Calculated properties

Calculations on MgTlF3 (space group Pm-3m) with LDA yield an atomic volume of 12.8 Å3/atom.
Calculations on GdO2Sc (space group R-3m, No. 166) (at 8 GPa) with PBEsol yield a lowest zone-center optical phonon frequency (negative if imaginary) of 127.2 1/cm.